DFT results

With r²SCAN, we obtain for trigonal Mo-Al compound Mo2Al [P-3m1] a mean atomic volume of 15 Å³ per atom.